DFT results

Compound & Symmetry & Case & Theory & Calculated energy gap [eV] \\
\hline
MgScTiCSn & Pmmm & +2.25% uniaxial strain parallel to [010] & DFT-r2SCAN & 0.00 \\